Calculated properties

gaseous InMe3(PH3)⁺, doublet, cation of: trimethyl(phosphine)indium by ωB97X-D3(BJ) -> largest C–In–P bond angle 102 deg
gaseous InMe3(PMe3)⁺, doublet, cation of: trimethyl(trimethylphosphine)indium by ωB97X-D3(BJ) -> largest C–In–P bond angle 107 deg